{"compound": "rhombohedral PdCoO2 (0001)/rhombohedral IGZO (11-20) stack", "method": "r²SCAN+rVV10", "remark": "this method failed a lab check: work of separation", "work of separation [J/m²]": 2.55}
{"compound": "cubic aluminum antimonide (110)/CaFe2O4-type strontium yttrium oxide (001) stack", "method": "r²SCAN+rVV10", "work of separation [J/m²]": 0.899, "shortest distance across [Å]": 1.77, "interface dipole [eV]": 1.60}
{"compound": "cubic magnesium aluminate (111)/cubic zinc gallate (111) stack, fit 3", "method": "r²SCAN+rVV10", "work of separation [J/m²]": 5.03, "shortest distance across [Å]": 1.93, "interface dipole [eV]": -1.01}
{"compound": "Pm-3m Ti3InN(100) on F-43m GaSb(110)", "method": "r²SCAN+rVV10", "remark": "this method failed a lab check: work of separation", "work of separation [J/m²]": 1.92}
{"compound": "hexagonal molybdenum diselenide (0001)/rhombohedral MgPdF6 (0001) stack", "method": "r²SCAN+rVV10", "work of separation [J/m²]": 0.470, "shortest distance across [Å]": 2.95, "interface dipole [eV]": -2.92}
{"compound": "orthorhombic germanium monosulfide (100)/orthorhombic lead zirconate (011) stack", "method": "r²SCAN+rVV10", "work of separation [J/m²]": 0.432, "shortest distance across [Å]": 1.74, "interface dipole [eV]": -0.143}
{"compound": "P6/mmm YSi2(11-20) on Pca21 ZrO2(110), fit 3", "method": "r²SCAN+rVV10", "remark": "this method failed a lab check: work of separation", "work of separation [J/m²]": 1.53}
{"compound": "I4/mcm Ta5Si3(110) on R-3m RbLaSe2(10-11)", "method": "r²SCAN+rVV10", "remark": "this method failed a lab check: work of separation", "work of separation [J/m²]": 1.26}
{"compound": "PbFCl-type neodymium oxychloride (001)/orthorhombic tantalum(V) nitride (001) stack", "method": "r²SCAN+rVV10", "work of separation [J/m²]": 0.399, "shortest distance across [Å]": 2.74, "interface dipole [eV]": -0.612}
{"compound": "β-Mo2N (001)/β-BeO2H2 (011) stack", "method": "r²SCAN+rVV10", "remark": "this method failed a lab check: work of separation", "work of separation [J/m²]": 0.798}
{"compound": "cubic lanthanum (110)/cubic titanium nitride (100) stack, fit 2", "method": "r²SCAN+rVV10", "work of separation [J/m²]": 1.76, "shortest distance across [Å]": 2.50, "contact potential [eV]": 0.0486}
{"compound": "MAX-phase Ti2GaN (10-10)/tetragonal niobium tetratelluride (110) stack", "method": "r²SCAN+rVV10", "work of separation [J/m²]": 0.923, "shortest distance across [Å]": 2.65, "contact potential [eV]": -0.0436}